Relaxed structures from a DFT study of K on Ga's site in GaAlSb2 (P-4m2)

They can include metastable forms and reference structures, such as a clean host or a free molecule. Learned potentials proposed many of the starting structures, and made any amorphous part.

A periodic cell (Al12Ga11KSb24, charge -2), relaxed in r2SCAN+rVV10:
48
Lattice="-4.3383 -8.6766 -6.1288 4.3383 -8.6766 6.1288 -8.6766 4.3383 6.1288" pbc="T T T"
Al -6.413 -6.42 -3.132
Al -2.192 -6.39 -3.098
Sb -6.515 -8.591 -1.574
Sb -2.142 -8.614 -1.623
Sb -6.462 -4.272 -1.56
Sb -2.075 -13.038 -1.453
Sb -2.162 -4.251 -1.522
Ga -4.303 -8.612 -0.097
Ga -8.675 -4.243 -0.122
Ga -8.682 -8.628 -0.032
Ga -4.322 -4.289 -0.002
Ga 0.044 -13.237 0.096
K 0.138 -1.157 0.2
Sb -4.305 -10.767 1.412
Sb -0.024 -6.712 1.418
Sb 0.063 -15.427 1.482
Sb 0.005 -10.982 1.471
Sb -4.348 -6.476 1.487
Sb -8.704 -6.419 1.451
Sb -8.686 -2.108 1.484
Sb -4.356 -2.084 1.47
Sb -0.039 -3.334 2.366
Al -2.167 -10.795 3.012
Al -6.446 -10.695 2.952
Al -2.164 -6.454 3.03
Al 2.09 -6.46 3.029
Al -6.535 -6.421 3.028
Al -6.52 -2.051 3.031
Al 2.088 -10.723 3.096
Al -10.791 -6.535 3.121
Al -2.268 -2.151 3.121
Sb -6.453 -12.794 4.473
Sb -6.539 -8.589 4.582
Sb -2.21 -8.625 4.557
Sb 2.184 -8.563 4.57
Sb -6.502 -4.255 4.564
Sb -6.51 0.142 4.557
Sb -2.295 -4.339 4.683
Ga 0.008 -8.608 6.008
Ga -8.681 -4.524 6.048
Ga -4.362 -8.606 6.103
Ga -0.006 -4.328 6.091
Ga -8.676 -0.162 6.109
Ga -4.418 -4.342 6.23
Sb 0.036 -6.491 7.62
Sb -4.372 -2.097 7.648
Sb -4.38 -6.501 7.725
Al -2.112 -6.313 9.157

A periodic cell (Al12Ga11KSb24), relaxed in r2SCAN+rVV10:
48
Lattice="-4.3383 -8.6766 -6.1288 4.3383 -8.6766 6.1288 -8.6766 4.3383 6.1288" pbc="T T T"
K -4.223 -8.58 -4.905
Al -6.611 -6.391 -3.048
Sb -6.461 -8.675 -1.628
Sb -2.174 -8.676 -1.624
Sb -2.172 -13.102 -1.524
Sb -6.581 -4.268 -1.464
Sb -2.12 -4.248 -1.473
Ga -4.317 -8.687 -0.067
Ga -8.813 -4.327 -0.078
Ga -4.34 -4.339 -0.03
Sb -8.686 -6.526 1.435
Sb -4.35 -2.15 1.433
Sb 0.022 -10.86 1.505
Sb -4.338 -10.85 1.457
Sb 0.03 -6.569 1.502
Sb -4.329 -6.518 1.454
Sb -8.706 -2.169 1.472
Sb 0.003 -2.889 1.855
Sb 0.004 -14.297 1.979
Al -6.488 -10.954 3.022
Al -2.183 -10.852 3.018
Al -6.512 -6.513 2.973
Al -2.174 -6.502 3.015
Al -6.507 -2.192 2.972
Al 2.184 -10.755 3.086
Al -10.771 -6.623 3.081
Al -2.255 -2.255 3.053
Al -10.755 -2.031 3.122
Sb -6.438 -8.702 4.474
Sb -2.17 -8.675 4.545
Sb -6.514 -4.354 4.535
Sb -6.43 -0.01 4.48
Sb -6.677 -13.029 4.631
Sb -2.231 -4.387 4.633
Sb 2.367 -8.692 4.728
Ga -8.615 -8.644 5.917
Ga 0.064 -8.673 5.966
Ga -8.573 -0.116 5.973
Ga -4.333 -8.681 6.079
Ga -8.67 -4.364 6.062
Ga -4.394 -4.378 6.142
Ga -0.015 -4.355 6.104
Ga -4.308 -0.043 6.065
Sb -4.357 -6.552 7.636
Sb -0.023 -6.543 7.583
Sb -4.34 -2.188 7.622
Al -2.161 -6.434 9.159
Al -6.489 -2.288 9.207

A periodic cell (Al12Ga11KSb24, atomic moments summing to 1 μB), relaxed in r2SCAN+rVV10:
48
Lattice="-4.3383 -8.6766 -6.1288 4.3383 -8.6766 6.1288 -8.6766 4.3383 6.1288" pbc="T T T"
K -4.254 -8.635 -5.051
Al -6.645 -6.452 -3.043
Sb -6.49 -8.68 -1.587
Sb -2.18 -8.667 -1.612
Sb -2.158 -13.103 -1.528
Sb -6.548 -4.276 -1.515
Sb -2.135 -4.245 -1.494
Ga -8.789 -4.319 -0.103
Ga -4.323 -8.677 -0.05
Ga -4.341 -4.342 -0.031
Sb 0.011 -10.773 1.442
Sb -8.669 -6.505 1.429
Sb -4.352 -2.139 1.421
Sb -4.344 -10.845 1.454
Sb 0.019 -6.574 1.454
Sb -4.335 -6.512 1.467
Sb -8.686 -2.166 1.454
Sb -0.008 -14.375 2.014
Sb 0.003 -2.915 1.965
Al -6.493 -10.922 3.024
Al -2.169 -10.837 2.985
Al -6.512 -6.516 2.995
Al -2.162 -6.515 3.002
Al -6.502 -2.165 2.979
Al 2.14 -10.757 3.054
Al -10.732 -6.583 3.098
Al -2.293 -2.237 3.091
Al -10.736 -2.066 3.119
Sb -6.473 -8.7 4.507
Sb -2.189 -8.681 4.535
Sb -6.495 -4.337 4.514
Sb -6.455 0.015 4.496
Sb -6.635 -13.02 4.595
Sb -2.241 -4.401 4.626
Sb 2.323 -8.685 4.665
Ga 0.049 -8.678 5.949
Ga -8.637 -8.586 5.997
Ga -8.66 -4.33 6.017
Ga -8.603 -0.094 6.008
Ga -4.345 -8.668 6.079
Ga -0.014 -4.344 6.09
Ga -4.34 -0.032 6.083
Ga -4.4 -4.379 6.15
Sb -4.367 -6.546 7.643
Sb -0.034 -6.541 7.554
Sb -4.344 -2.182 7.621
Al -2.161 -6.439 9.149
Al -6.514 -2.274 9.177

A periodic cell (Al12Ga11KSb24, charge -1, atomic moments summing to 0.5 μB), relaxed in r2SCAN+rVV10:
48
Lattice="-4.3383 -8.6766 -6.1288 4.3383 -8.6766 6.1288 -8.6766 4.3383 6.1288" pbc="T T T"
Al -2.292 -10.944 -3.04
Al -6.722 -6.587 -2.993
Al -2.128 -6.434 -2.94
Sb -2.148 -8.698 -1.588
Sb -2.227 -13.113 -1.514
Sb -6.546 -8.773 -1.529
Sb -6.507 -4.391 -1.461
Sb -2.084 -4.272 -1.421
Ga -4.315 -8.653 -0.084
Ga -0.069 -12.915 0
Ga -0.028 -8.565 -0.014
Ga -4.303 -4.349 0.02
Ga -8.669 -4.403 0.074
Ga 0.028 -4.18 0.149
Sb -4.33 -10.824 1.406
Sb -0.039 -10.73 1.49
Sb -4.379 -6.543 1.511
Sb -0.033 -6.436 1.53
Sb -8.739 -2.184 1.519
Sb -4.364 -2.183 1.523
Sb -0.013 -1.955 1.501
Sb -8.767 -6.593 1.558
Sb -0.111 -14.385 2.189
Al -6.491 -10.878 2.933
Al -2.22 -10.93 3.038
Al -6.564 -6.585 3.05
Al -2.146 -2.252 3.026
Al 2.103 -10.841 3.066
Al 2.094 -6.66 3.11
Al -2.209 -6.587 3.055
Al -6.542 -2.218 3.059
Sb -5.861 -13.148 4.065
Sb -6.563 -8.774 4.59
Sb -2.184 -8.768 4.57
Sb -6.547 -4.4 4.574
Sb -2.214 -4.413 4.584
Sb -6.56 -0.075 4.642
Sb 2.325 -8.771 4.65
Ga 0.08 -8.792 5.977
K -7.925 -12.085 6.144
Ga -4.36 -8.726 6.077
Ga -4.374 -4.391 6.11
Ga -0.058 -4.41 6.137
Ga -4.367 -0.067 6.137
Sb -0.064 -6.664 7.539
Sb -4.427 -6.578 7.609
Sb -4.41 -2.24 7.658
Al -2.227 -6.71 9.09

A periodic cell (Al12Ga11KSb24, atomic moments summing to 1 μB), relaxed in r2SCAN+rVV10:
48
Lattice="-4.3383 -8.6766 -6.1288 4.3383 -8.6766 6.1288 -8.6766 4.3383 6.1288" pbc="T T T"
Al -6.471 -6.454 -3.129
Al -2.239 -6.415 -3.114
Al -2.144 -10.885 -2.945
Sb -2.154 -8.601 -1.601
Sb -2.146 -13.078 -1.458
Sb -6.534 -8.594 -1.541
Sb -6.413 -4.304 -1.548
Sb -2.17 -4.294 -1.518
Ga -4.31 -8.577 -0.097
Ga -0.03 -8.764 -0.033
Ga -0.034 -4.458 0.003
Ga -8.562 -4.292 -0.012
Ga -4.298 -4.287 0.024
Ga -0.01 -13.148 0.092
Sb -4.311 -10.733 1.389
Sb 0.001 -15.353 1.471
Sb -0.02 -10.904 1.499
Sb -0.035 -6.626 1.518
Sb -8.745 -6.485 1.499
Sb -4.388 -6.466 1.501
Sb -8.722 -2.115 1.49
Sb -4.397 -2.087 1.477
Sb -0.119 -2.901 2.128
Al -6.505 -10.648 2.891
Al -2.197 -10.816 3.023
Al -2.224 -6.483 3.046
Al -6.556 -2.116 3.04
Al 2.081 -10.762 3.114
Al 2.104 -6.57 3.111
Al -6.562 -6.47 3.054
Al -2.382 -2.142 3.177
Sb -5.825 -12.91 4.012
Sb -6.569 -8.636 4.61
Sb -2.187 -8.649 4.569
Sb -6.542 -4.297 4.582
Sb -6.533 0.057 4.61
Sb 2.326 -8.667 4.685
Sb -2.291 -4.359 4.662
Ga 0.061 -8.654 5.978
Ga -4.359 -8.65 6.074
Ga -0.046 -4.305 6.098
Ga -4.351 0.013 6.121
K -7.85 3.471 6.137
Ga -4.426 -4.355 6.19
Sb 0.021 -6.51 7.574
Sb -4.424 -2.146 7.648
Sb -4.438 -6.528 7.672
Al -2.178 -6.548 9.055

A periodic cell (Al12Ga11KSb24, atomic moments summing to 1 μB), relaxed in r2SCAN+rVV10:
48
Lattice="-4.3383 -8.6766 -6.1288 4.3383 -8.6766 6.1288 -8.6766 4.3383 6.1288" pbc="T T T"
Al -6.508 -6.435 -3.093
Al -2.248 -6.409 -3.103
Al -2.157 -10.894 -2.948
Sb -2.146 -8.605 -1.604
Sb -2.151 -13.082 -1.466
Sb -6.534 -8.597 -1.536
Sb -6.387 -4.288 -1.522
Sb -2.155 -4.293 -1.511
Ga -4.301 -8.572 -0.102
Ga -0.02 -8.725 -0.029
Ga -0.019 -4.43 0.004
Ga -8.541 -4.295 -0.011
Ga -4.269 -4.291 0.043
Ga -0.014 -13.1 0.083
K -12.044 -4.989 0.096
Sb -4.306 -10.727 1.384
Sb -0.038 -15.264 1.517
Sb -0.015 -10.869 1.501
Sb -0.015 -6.594 1.528
Sb -8.747 -6.49 1.504
Sb -4.378 -6.474 1.509
Sb -8.738 -2.119 1.49
Sb -4.396 -2.088 1.486
Sb -0.125 -2.791 2.047
Al -6.498 -10.683 2.895
Al -2.193 -10.815 3.022
Al -2.21 -6.483 3.046
Al -6.565 -2.134 3.035
Al 2.089 -10.765 3.117
Al 2.125 -6.594 3.125
Al -6.56 -6.491 3.052
Al -2.379 -2.149 3.184
Sb -5.74 -12.96 3.95
Sb -6.562 -8.661 4.607
Sb -2.168 -8.65 4.571
Sb -6.538 -4.313 4.574
Sb -6.527 0.03 4.616
Sb 2.374 -8.687 4.712
Sb -2.278 -4.362 4.663
Ga 0.088 -8.663 5.979
Ga -4.349 -8.659 6.067
Ga -0.04 -4.307 6.105
Ga -4.347 0.008 6.129
Ga -4.421 -4.364 6.179
Sb 0.004 -6.514 7.585
Sb -4.415 -2.16 7.646
Sb -4.443 -6.538 7.66
Al -2.204 -6.581 9.067

A periodic cell (Al12Ga11KSb24, charge -1, atomic moments summing to 0.5 μB), relaxed in r2SCAN+rVV10:
48
Lattice="-4.3383 -8.6766 -6.1288 4.3383 -8.6766 6.1288 -8.6766 4.3383 6.1288" pbc="T T T"
Al -6.458 -6.489 -2.978
Sb -2.179 -13.12 -1.571
Sb -6.457 -8.718 -1.518
Sb -2.125 -8.746 -1.506
Sb -2.1 -4.28 -1.453
Sb -6.513 -4.321 -1.448
Ga -8.625 -8.692 0.015
Ga -4.295 -8.687 0.017
Ga -8.734 -4.346 0
Ga -4.305 -4.332 0.028
Sb -0.026 -6.378 1.384
Sb -4.284 -10.879 1.504
Sb 0.031 -10.906 1.462
Sb -8.64 -6.521 1.534
Sb -4.29 -6.519 1.535
Sb 0.088 -2.006 1.52
Sb -8.628 -2.184 1.551
Sb -4.259 -2.188 1.586
Sb 0.147 -14.791 1.866
Al -6.418 -10.97 3.089
Al -2.122 -10.88 3.067
Al -10.827 -6.578 3.063
Al -2.104 -6.557 3.07
Al -6.471 -6.534 3.068
Al -6.454 -2.171 3.088
Al -2.021 -2.233 3.075
Al -10.674 -2.156 3.225
Sb 1.101 -8.743 3.822
Sb -6.506 -8.734 4.566
Sb -2.291 -8.724 4.643
Sb -6.487 -4.357 4.604
Sb -2.149 -4.393 4.615
Sb -6.444 0.02 4.596
Sb -6.605 -13.031 4.709
K 3.354 -8.135 5.886
Ga -8.689 -8.712 6.037
Ga -4.319 -4.362 6.134
Ga 0.025 -4.38 6.124
Ga -8.65 -4.314 6.147
Ga -8.602 0.202 6.144
Ga -4.421 -8.689 6.17
Ga -0.109 -8.731 6.165
Sb -4.255 -6.52 7.67
Sb 0.08 -6.532 7.662
Sb -4.272 -2.2 7.659
Al -6.55 -2.159 9.02
Al -6.458 -6.606 9.123
Al -2.064 -6.443 9.237

A periodic cell (Al12Ga11KSb24, charge -1, atomic moments summing to 0.5 μB), relaxed in r2SCAN+rVV10:
48
Lattice="-4.3383 -8.6766 -6.1288 4.3383 -8.6766 6.1288 -8.6766 4.3383 6.1288" pbc="T T T"
K -4.244 -8.509 -5.028
Al -6.628 -6.444 -3.037
Sb -6.497 -8.689 -1.594
Sb -2.153 -8.677 -1.607
Sb -2.143 -13.113 -1.53
Sb -6.586 -4.289 -1.486
Sb -2.12 -4.26 -1.478
Ga -4.316 -8.682 -0.071
Ga -8.799 -4.318 -0.082
Ga -4.347 -4.345 -0.037
Sb -4.325 -10.85 1.443
Sb 0.024 -10.842 1.42
Sb -8.68 -6.513 1.445
Sb 0.033 -6.547 1.446
Sb -4.351 -2.148 1.431
Sb -4.33 -6.521 1.465
Sb -8.698 -2.17 1.473
Sb 0.016 -2.825 1.931
Sb 0.005 -14.253 2.145
Al -6.47 -10.94 3.012
Al -2.148 -10.869 2.987
Al -6.509 -6.522 2.994
Al -2.148 -6.512 2.997
Al -6.503 -2.178 2.985
Al 2.136 -10.788 3.055
Al -10.743 -6.603 3.114
Al 2.163 -6.621 3.054
Al -2.267 -2.244 3.074
Al -10.737 -2.065 3.137
Sb -6.465 -8.716 4.493
Sb -2.174 -8.692 4.524
Sb -6.5 -4.348 4.529
Sb -6.457 0.006 4.503
Sb -6.647 -13.031 4.595
Sb -2.239 -4.397 4.623
Sb 2.335 -8.709 4.662
Ga 0.058 -8.687 5.949
Ga -8.624 -8.712 6.002
Ga -8.598 -0.039 6.032
Ga -4.336 -8.683 6.072
Ga -0.003 -4.353 6.081
Ga -8.657 -4.345 6.064
Ga -4.338 -0.04 6.091
Ga -4.386 -4.401 6.153
Sb -0.017 -6.55 7.552
Sb -4.339 -2.198 7.625
Sb -4.362 -6.568 7.65
Al -2.143 -6.448 9.147

A periodic cell (Al12Ga11KSb24, charge -2), relaxed in r2SCAN+rVV10:
48
Lattice="-4.3383 -8.6766 -6.1288 4.3383 -8.6766 6.1288 -8.6766 4.3383 6.1288" pbc="T T T"
Al -2.223 -10.961 -3.02
Al -6.589 -6.525 -2.974
Al -2.126 -6.442 -2.928
Sb -2.16 -8.712 -1.555
Sb -2.172 -13.143 -1.523
Sb -6.499 -8.758 -1.535
Sb -6.611 -4.357 -1.396
Sb -2.061 -4.288 -1.386
Ga -4.319 -8.704 -0.012
Ga -8.805 -4.401 0.026
Ga -4.338 -4.35 0.015
Ga 0.077 -4.142 0.14
K 0.112 -16.268 0.341
Sb -0.005 -10.672 1.429
Sb -4.308 -10.891 1.484
Sb -8.727 -6.593 1.543
Sb -4.348 -6.545 1.53
Sb 0.006 -6.392 1.518
Sb -8.746 -2.218 1.535
Sb -4.33 -2.184 1.536
Sb 0.038 -1.971 1.546
Sb -0.025 -13.991 2.399
Al -6.458 -11.029 3.035
Al -2.14 -10.942 3.05
Al 2.12 -10.917 3.017
Al -6.526 -2.232 3.041
Al 2.135 -6.677 3.083
Al -6.537 -6.605 3.052
Al -2.166 -6.575 3.063
Al -2.107 -2.264 3.05
Sb -6.505 -13.204 4.501
Sb -6.531 -8.807 4.556
Sb -2.191 -8.766 4.575
Sb 2.239 -8.834 4.572
Sb -6.512 -4.406 4.568
Sb -2.186 -4.418 4.614
Sb -6.517 -0.078 4.612
Ga 0.053 -8.782 5.989
Ga -4.367 -8.752 6.093
Ga -8.684 -8.546 6.112
Ga -4.357 -4.423 6.138
Ga 0.004 -4.415 6.134
Ga -8.68 -4.163 6.091
Ga -4.337 -0.082 6.13
Sb -4.347 -6.613 7.634
Sb 0.042 -6.641 7.568
Sb -4.344 -2.253 7.661
Al -2.101 -6.64 9.119

A periodic cell (Al12Ga11KSb24, charge -2), relaxed in r2SCAN+rVV10:
48
Lattice="-4.3383 -8.6766 -6.1288 4.3383 -8.6766 6.1288 -8.6766 4.3383 6.1288" pbc="T T T"
Al -2.322 -10.9 -3.013
Al -6.604 -6.42 -2.994
Al -2.297 -6.385 -3.035
Sb -2.164 -8.627 -1.605
Sb -2.199 -13.06 -1.489
Sb -6.557 -8.633 -1.501
Sb -6.372 -4.296 -1.41
Sb -2.117 -4.291 -1.445
K -11.932 -4.311 -0.204
Ga -4.311 -8.593 -0.085
Ga -8.709 -8.666 0.038
Ga -0.059 -8.666 0.004
Ga -0.082 -13.033 0.122
Ga -8.555 -4.312 0.055
Ga -4.238 -4.315 0.106
Ga -0.023 -4.316 0.162
Sb -4.333 -10.749 1.415
Sb -0.039 -10.816 1.528
Sb -0.133 -15.131 1.642
Sb -8.785 -6.504 1.576
Sb -4.381 -6.518 1.562
Sb -0.045 -6.542 1.558
Sb -0.146 -2.187 1.638
Sb -8.774 -2.135 1.56
Sb -4.375 -2.138 1.581
Al -6.504 -10.774 2.987
Al -2.217 -10.862 3.064
Al 2.102 -10.809 3.11
Al 2.097 -6.606 3.142
Al -6.584 -6.527 3.097
Al -2.214 -6.537 3.109
Al -6.58 -2.136 3.092
Al -2.243 -2.197 3.179
Sb -5.386 -13.018 3.785
Sb -2.159 -8.717 4.612
Sb -6.55 -4.332 4.615
Sb -6.59 -8.701 4.654
Sb 2.358 -8.73 4.663
Sb -2.245 -4.379 4.673
Sb -6.57 0.021 4.675
Ga 0.124 -8.761 6.013
Ga -4.351 -8.696 6.101
Ga -4.4 -4.372 6.196
Ga -0.035 -4.37 6.165
Sb -0.003 -6.64 7.568
Sb -4.411 -6.563 7.674
Sb -4.412 -2.171 7.685
Al -2.175 -6.591 9.119

A periodic cell (Al12Ga11KSb24, charge -2), relaxed in r2SCAN+rVV10 with forces of up to 0.13 eV/Å left:
48
Lattice="-4.3383 -8.6766 -6.1288 4.3383 -8.6766 6.1288 -8.6766 4.3383 6.1288" pbc="T T T"
Al -2.291 -10.954 -3.017
Al -6.678 -6.587 -3.026
Al -2.15 -6.436 -2.953
Sb -2.148 -8.696 -1.588
Sb -2.233 -13.129 -1.515
Sb -6.539 -8.77 -1.534
Sb -6.554 -4.419 -1.427
Sb -2.08 -4.289 -1.425
Ga -4.31 -8.672 -0.078
Ga -0.059 -12.929 -0.018
Ga -0.026 -8.557 -0.014
Ga -4.322 -4.364 -0.011
Ga -8.679 -4.389 0.111
Ga 0.017 -4.162 0.152
Sb -4.339 -10.841 1.415
Sb -0.045 -10.733 1.457
Sb -4.373 -6.549 1.509
Sb -0.037 -6.424 1.518
Sb -8.745 -2.173 1.539
Sb -4.351 -2.194 1.505
Sb -0.003 -1.956 1.517
Sb -8.775 -6.596 1.575
Sb -0.093 -14.211 2.271
Al -6.504 -10.886 2.945
Al -2.211 -10.978 3.039
Al 2.095 -10.87 3.041
Al -6.558 -6.579 3.042
Al -2.146 -2.254 3.033
Al -6.528 -2.199 3.048
Al 2.089 -6.667 3.1
Al -2.208 -6.604 3.056
Sb -5.855 -13.127 4.083
Sb -6.557 -8.765 4.568
Sb -2.175 -8.799 4.554
Sb 2.338 -8.794 4.617
Sb -6.546 -4.385 4.56
Sb -2.213 -4.425 4.581
Sb -6.564 -0.056 4.639
Ga 0.094 -8.8 5.954
Ga -4.354 -8.736 6.066
Ga -4.377 -4.395 6.106
Ga -4.369 -0.056 6.128
K -7.976 -12.052 6.21
Ga -0.058 -4.431 6.151
Sb -0.055 -6.697 7.536
Sb -4.415 -6.587 7.601
Sb -4.413 -2.232 7.647
Al -2.216 -6.671 9.102

A periodic cell (Al12Ga11KSb24, atomic moments summing to 1 μB), relaxed in r2SCAN+rVV10:
48
Lattice="-4.3383 -8.6766 -6.1288 4.3383 -8.6766 6.1288 -8.6766 4.3383 6.1288" pbc="T T T"
Al -2.29 -10.927 -3.045
Al -6.725 -6.56 -2.973
Al -2.127 -6.437 -2.913
Sb -2.17 -8.709 -1.559
Sb -2.224 -13.099 -1.526
Sb -6.547 -8.764 -1.525
Sb -6.514 -4.354 -1.453
Sb -2.1 -4.265 -1.416
Ga -4.337 -8.66 -0.065
Ga -0.073 -12.923 -0.006
Ga -0.026 -8.587 -0.013
Ga -4.306 -4.366 0.042
Ga -8.646 -4.402 0.107
Ga 0.031 -4.199 0.134
Sb -4.336 -10.857 1.413
Sb -0.034 -10.753 1.506
Sb -4.383 -6.557 1.527
Sb -0.026 -6.456 1.52
Sb -8.75 -2.174 1.528
Sb -4.383 -2.188 1.519
Sb -0.014 -1.985 1.494
Sb -8.765 -6.603 1.563
Sb -0.107 -14.432 2.166
Al -6.51 -10.855 2.928
Al -2.221 -10.903 3.039
Al -2.201 -6.559 3.046
Al -2.16 -2.228 3.009
Al 2.118 -10.83 3.077
Al -6.567 -6.585 3.06
Al 2.088 -6.647 3.111
Al -6.552 -2.218 3.063
Sb -5.855 -13.163 4.074
Sb -6.554 -8.772 4.608
Sb -2.193 -8.741 4.562
Sb -6.55 -4.399 4.579
Sb -2.225 -4.385 4.569
Sb -6.554 -0.067 4.636
Sb 2.329 -8.757 4.658
Ga 0.067 -8.808 5.961
K -7.913 -12.115 6.144
Ga -4.351 -8.716 6.087
Ga -4.374 -4.389 6.104
Ga -0.065 -4.405 6.098
Ga -4.369 -0.068 6.135
Sb -0.011 -6.655 7.5
Sb -4.415 -6.567 7.612
Sb -4.423 -2.243 7.653
Al -2.183 -6.736 9.037

A periodic cell (Al12Ga11KSb24, charge -1, atomic moments summing to 0.5 μB), relaxed in r2SCAN+rVV10:
48
Lattice="-4.3383 -8.6766 -6.1288 4.3383 -8.6766 6.1288 -8.6766 4.3383 6.1288" pbc="T T T"
K -4.265 -8.615 -5.027
Al -6.626 -6.432 -3.049
Sb -6.501 -8.675 -1.6
Sb -2.163 -8.669 -1.617
Sb -2.147 -13.1 -1.533
Sb -6.582 -4.281 -1.494
Sb -2.126 -4.254 -1.491
Ga -4.321 -8.676 -0.074
Ga -8.796 -4.308 -0.087
Ga -4.346 -4.34 -0.043
Sb -4.337 -10.843 1.442
Sb 0.016 -10.832 1.416
Sb -8.678 -6.503 1.439
Sb 0.022 -6.542 1.431
Sb -4.355 -2.14 1.423
Sb -4.334 -6.513 1.459
Sb -8.698 -2.158 1.467
Sb 0.005 -2.914 1.997
Sb 0.005 -14.331 2.06
Al -6.482 -10.927 3.014
Al -2.157 -10.86 2.98
Al 2.149 -6.606 3.047
Al -6.51 -6.51 2.991
Al -2.153 -6.5 2.993
Al -6.505 -2.166 2.981
Al 2.125 -10.778 3.052
Al -10.741 -6.593 3.106
Al -2.283 -2.235 3.078
Al -10.746 -2.06 3.124
Sb -6.468 -8.702 4.492
Sb -2.181 -8.682 4.515
Sb -6.502 -4.337 4.526
Sb -6.456 0.019 4.496
Sb -6.648 -13.017 4.597
Sb -2.254 -4.389 4.627
Sb 2.322 -8.694 4.653
Ga 0.049 -8.678 5.944
Ga -8.631 -8.681 5.989
Ga -8.603 -0.024 6.018
Ga -4.339 -8.67 6.07
Ga -8.664 -4.341 6.052
Ga -0.01 -4.344 6.076
Ga -4.341 -0.029 6.088
Ga -4.397 -4.391 6.16
Sb -0.022 -6.54 7.549
Sb -4.349 -2.184 7.625
Sb -4.37 -6.559 7.654
Al -2.147 -6.432 9.145

A periodic cell (Al12Ga11KSb24, charge -1, atomic moments summing to 0.5 μB), relaxed in r2SCAN+rVV10:
48
Lattice="-4.3383 -8.6766 -6.1288 4.3383 -8.6766 6.1288 -8.6766 4.3383 6.1288" pbc="T T T"
Al -6.422 -6.427 -3.127
Al -2.206 -6.392 -3.11
Sb -6.503 -8.603 -1.57
Sb -2.149 -8.604 -1.612
Sb -2.136 -13.076 -1.466
Sb -6.477 -4.292 -1.539
Sb -2.181 -4.266 -1.509
Ga -4.303 -8.613 -0.09
Ga -8.683 -4.235 -0.096
Ga -8.678 -8.628 -0.04
Ga -4.333 -4.3 0.01
Ga 0.029 -13.191 0.063
Sb -4.299 -10.763 1.415
Sb -8.708 -6.431 1.45
Sb 0.039 -15.384 1.47
Sb -0.011 -10.956 1.472
Sb -0.042 -6.671 1.469
Sb -4.367 -6.482 1.495
Sb -8.688 -2.102 1.493
Sb -4.351 -2.1 1.473
Sb -0.038 -3.174 2.283
Al -6.454 -10.656 2.921
Al -2.173 -10.817 3.026
Al 2.106 -6.513 3.034
Al -6.548 -6.417 3.037
Al -6.519 -2.051 3.037
Al 2.096 -10.756 3.075
Al -2.204 -6.491 3.052
Al -10.759 -6.539 3.155
Al -2.315 -2.186 3.178
Sb -6.36 -12.788 4.375
Sb -2.195 -8.655 4.574
Sb -6.541 -8.584 4.576
Sb 2.217 -8.614 4.57
Sb -6.519 -4.247 4.574
Sb -6.513 0.141 4.569
Sb -2.289 -4.381 4.702
Ga 0.04 -8.625 6.003
Ga -4.358 -8.616 6.094
Ga -8.692 -4.478 6.072
Ga -0.024 -4.335 6.129
Ga -8.685 -0.162 6.105
Ga -4.436 -4.34 6.228
K -8.374 3.273 6.287
Sb 0.042 -6.52 7.617
Sb -4.375 -2.095 7.633
Sb -4.377 -6.511 7.705
Al -2.112 -6.341 9.133

A periodic cell (Al24Ga23KSb48, charge -1, atomic moments summing to 0.5 μB), relaxed in r2SCAN+rVV10:
96
Lattice="8.6766 0 -12.2576 4.3383 13.0149 -6.1288 8.6766 4.3383 12.2576" pbc="T T T"
Al 10.954 10.836 -15.416
Sb 10.892 8.698 -13.837
Sb 10.845 12.967 -13.793
Sb 15.185 13.002 -13.792
Ga 13.019 8.688 -12.258
Ga 13.013 13.044 -12.27
Sb 8.692 6.69 -10.781
Sb 8.707 10.88 -10.782
Sb 13.002 6.526 -10.723
Sb 13.021 10.873 -10.739
Sb 17.373 15.224 -10.724
Sb 8.622 3.072 -10.06
Al 6.538 6.511 -9.213
Al 10.826 6.521 -9.189
Al 10.852 10.876 -9.198
Al 15.193 10.874 -9.197
Al 10.901 2.235 -9.076
Sb 7.14 12.944 -8.159
Sb 10.846 8.708 -7.658
Sb 15.181 8.7 -7.661
Sb 15.247 13.046 -7.654
Sb 6.469 4.361 -7.632
Sb 10.92 4.408 -7.56
Sb 6.477 8.637 -7.612
Sb 10.957 13.041 -7.634
Ga 4.348 0.054 -6.126
Ga 8.672 4.364 -6.134
Ga 4.338 4.474 -6.11
Ga 8.676 8.696 -6.14
Ga 13.016 8.726 -6.134
Ga 8.796 12.993 -6.118
Ga 17.41 13.044 -6.125
Ga 13.108 13.06 -6.117
Ga 13.064 4.424 -6.046
Ga 4.327 8.774 -6.029
Sb 4.391 2.268 -4.661
Sb 4.37 11.051 -4.737
Sb 8.682 2.196 -4.605
Sb 8.665 6.537 -4.602
Sb 13.032 6.605 -4.566
Sb 8.647 10.845 -4.584
Sb 13.024 10.891 -4.602
Sb 17.352 10.861 -4.615
Sb 13.021 15.237 -4.598
Sb 17.383 15.221 -4.614
Sb 4.317 6.582 -4.549
Al 6.517 2.193 -3.056
Al 10.858 2.197 -3.073
Al 10.84 6.532 -3.063
Al 6.407 10.823 -3.097
Al 15.191 10.85 -3.063
Al 19.502 10.835 -3.051
Al 10.84 10.865 -3.077
Al 15.208 15.212 -3.085
Al 15.164 6.44 -3.013
Al 6.503 6.541 -3.045
Sb 15.189 13.046 -1.552
Sb 2.154 4.317 -1.51
Sb 6.51 4.366 -1.514
Sb 10.843 4.362 -1.527
Sb 6.528 8.703 -1.496
Sb 10.852 8.705 -1.521
Sb 15.178 8.673 -1.534
Sb 10.841 13.033 -1.533
Sb 15.309 4.345 -1.439
Ga 13.07 4.33 -0.09
Ga 17.405 13.126 -0.098
K 0.729 0.967 0.036
Ga 4.338 4.36 -0.001
Ga 8.685 4.381 -0.001
Ga 8.692 8.72 0.013
Ga 13.023 8.694 0.008
Ga 17.316 8.839 0.008
Ga 13.022 13.03 -0.02
Ga 8.671 13.06 -0.001
Sb 4.319 2.182 1.512
Sb 8.68 6.549 1.532
Sb 12.989 6.491 1.479
Sb 8.692 10.897 1.53
Sb 13.026 10.873 1.523
Sb 12.978 15.194 1.513
Al 15.188 15.022 2.962
Al 6.499 2.189 3.063
Al 6.505 6.521 3.064
Al 10.856 6.535 3.062
Al 15.059 6.487 3.129
Al 10.859 10.884 3.078
Al 10.831 15.263 3.113
Sb 6.511 4.362 4.615
Sb 10.864 4.365 4.6
Sb 10.85 8.71 4.61
Sb 10.894 13.054 4.615
Ga 8.698 4.345 6.117
Ga 8.676 8.685 6.12
Sb 8.643 6.518 7.649
Al 10.879 6.56 9.085
